DFT results

Compound	Symmetry	Method	Result
Ca₂AgSb₂	C2/m, No. 12	r2SCAN+rVV10	reflectivity at 450 nm 42 %; reflectivity at 550 nm 44 %; reflectivity at 633 nm 46 %; reflectivity at 650 nm 46 %
C₂₂H₂₈Ag₂N₄O₁₀S₂	P1̄, No. 2	r2SCAN+rVV10	N 2p electron count per atom (filled states) 3.6; centre of gravity of the occupied N 2p states with respect to the top of the valence band -5.07 eV; H 1s electron count per atom (filled states) 0.6; centre of gravity of the occupied H 1s states with respect to the top of the valence band -6.32 eV; S 3p electron count per atom (filled states) 1.3; centre of gravity of the occupied S 3p states with respect to the top of the valence band -6.74 eV
C₁₉H₁₆N₄O	Cc, No. 9	r2SCAN+rVV10	density of states effective mass for electrons 9.3 mₑ; effective conduction band density of states (300 K) 7.1e+20 cm^-3; energy distance from the lowest conduction band to the next 0.00 eV; hole effective mass 7.8 mₑ; hole DOS effective mass 7.2 mₑ; VB effective density of states at 300 K 4.9e+20 cm^-3
Sr₄Pd₂Ga₃	C2/m, No. 12	r2SCAN	shear modulus G 17.3 GPa; Young modulus 44.9 GPa; Poisson's ratio 0.30; crystallographic density Dx 5.18 g/cm³; K 36.2 GPa; universal anisotropy index A^U 0.90
CsNa₂Cu₃As₂	R3̄m, No. 166	r2SCAN	Na quadrupolar coupling magnitude 4.30 MHz; highest-frequency Na NQR line 2.15 MHz; EFG tensor eigenvalue Vzz for Cu -7.59 ×10²¹ V/m²; Cu-site field-gradient asymmetry parameter 0.19; Cu quadrupolar coupling magnitude 40.4 MHz; highest-frequency Cu NQR line 20.3 MHz
La₅CoAl₂	Pbam, No. 55	r2SCAN	mean La Bader volume 27.9 Å3; mean Co Bader volume 27.8 Å3; mean Al Bader volume 35.9 Å3
Ba2PdCuSn4	Amm2	r2SCAN	ρ × λ (worst axis) 39.3 ×10⁻¹⁶ Ω m²
C₄H₄F₃LiO₆S	P2₁/c, No. 14	r2SCAN+rVV10	nearest-neighbour bond length d(H–C) 1.09 Å; nearest-neighbour bond length d(C–O) 1.22 Å; nearest-neighbour bond length d(C–F) 1.33 Å; nearest-neighbour bond length d(O–S) 1.45 Å; nearest-neighbour bond length d(Li–O) 1.92 Å